Simulation summary

formula	case	method	remark	result
amorphous InGaZnO4	O atom (bonded to 1 In and 2 Ga; 2.77 Å from the defect) at interstitial H (charge +1; as a hydroxyl; nearest metals Ga at 2.4 Å, In at 2.5 Å, In at 2.7 Å, In at 2.9 Å and In at 3.0 Å)	HSE06 on r2SCAN geometries	such values missed their lab check; a learned potential made the glass	¹⁷O quadrupole coupling constant (C_Q) 5.57 MHz
reaction Al(hfac)(CH3)* → Al(hfac)* + CH3* on Ru(0001)	hfac: hexafluoroacetylacetonate	harmonic transition-state theory on r2SCAN+rVV10//rev-vdW-DF2	the same calculation in rev-vdW-DF2 missed its lab check on barriers	log₁₀ of the forward rate constant kf (s⁻¹) at 200 °C 3.4; log₁₀ of the forward rate constant kf (s⁻¹) at 300 °C 4.9; log₁₀ of the forward rate constant kf (s⁻¹) at 400 °C 5.9; log10 of the reverse reaction rate per site in s⁻¹ at unit coverages and 300 °C 6.3
low quartz (silicon(IV) oxide)	V_Si defect, charge -1, spin 1/2, about C1 symmetry, nucleus: O with 1 Si at 1.64 Å, with the most spin	hybrid DFT (HSE06)	this charge is never the stable one	¹⁷O A-tensor eigenvalue of smallest magnitude 91.3 MHz; ¹⁷O HFC principal value Aii (second largest in magnitude) 93.7 MHz; ¹⁷O HFC principal value Aii (greatest in magnitude) -303 MHz; A_iso^core(¹⁷O) 110 MHz
N occupying the oxygen site in amorphous 3:1:1 In-Ga-Zn oxide	O site originally coordinated by three In atoms at 2.03, 2.06 and 2.09 Å	hybrid DFT (HSE06)	a learned potential made the glass; not checked against measurements, and a related check on crystals missed; one site in one model	reaction energy for filling the oxygen vacancy with ½N2 (charge state 0 → -1, Fermi level at the CBM, negative if favorable) 1.55 eV; reaction energy for filling the oxygen vacancy with ½N2 (charge state +2 → -1, Fermi level at the CBM, negative if favorable) 1.77 eV